Calculated properties

Ca3Mg3La4 in P2/m / HSE (remark: doubtful: the cell and its end members may not have kept one structure) / formation energy referenced to the R-3m phases of Ca3La2 and Mg3La2 -61.65 meV atom⁻¹